r2SCAN+U gives PbFe2(AsO4)2(OH)2 [C2/m] a rms displacement along one axis at 298 K (Pb) of 0.112 Å, a rms displacement along one axis at 298 K (Fe) of 0.082 Å, a rms displacement along one axis at 298 K (H) of 0.156 Å, a rms displacement along one axis at 298 K (As) of 0.072 Å and a rms displacement along one axis at 298 K (O) of 0.099 Å.

r2SCAN predicts that NaSe2V [#166] has a rms displacement along one axis at 298 K (Na) of 0.132 Å, a rms displacement along one axis at 298 K (V) of 0.098 Å and a rms displacement along one axis at 298 K (Se) of 0.092 Å.

r2SCAN predicts that lanthanum disilicate (La2Si2O7) [#1] has a rms displacement along one axis at 298 K (La) of 0.074 Å, a rms displacement along one axis at 298 K (Si) of 0.066 Å and a rms displacement along one axis at 298 K (O) of 0.089 Å.

r2SCAN+rVV10 predicts that γ-indium(III) selenide [#169] has a rms displacement along one axis at 298 K (In) of 0.133 Å and a rms displacement along one axis at 298 K (Se) of 0.126 Å.